Compound  Symmetry  Functional  Mean atomic volume [A^3/atom]
Sn3S2SeTe3  R3  r2SCAN+D3(BJ)  28.2